First-principles data

Si hopping along O-Si⁴⁺-O at a Si(111)/SiO2 interface, model A (around 29: Si-O-Si 148° and 131°) at +2.5% strain; PET-MAD (a learned potential); formation energy with respect to the atom in crystalline silicon 2.41 eV; migration barrier 2.96 eV